First-principles data

Br2 Ca1, slab model of the (001) surface, thickness ≈ 11 Å, Sr substituted for the outermost Ca / PBE / mean nearest-neighbor separation: 2.917 Å / thickness d from the bottommost to the topmost atom: 9.128 Å / nearest-neighbor distance between a substituted site and the rest of the film: 2.932 Å